When Li2PdCl5 (Cmcm) is calculated with r2SCAN+rVV10, the palladium 4d density of states at the Fermi energy per eV per palladium atom is 0.25 and the chlorine 3p density of states at the Fermi energy per eV per chlorine atom is 0.058.
We ran r2SCAN shifted to the HSE06 gap+SOC on BiO₁₂Pa₃Rb₄ (Im-3m) and found that its n(0) is 2.07, its high-frequency dielectric constant is 4.28, its n at 589 nm is 2.16, its absorption threshold for vertical transitions at α = 1 μm⁻¹ is 2.91 eV, its computed blueshift of the absorption onset from the bandgap is 0.43 eV and its absorption threshold for vertical transitions at α = 10 μm⁻¹ is 3.32 eV.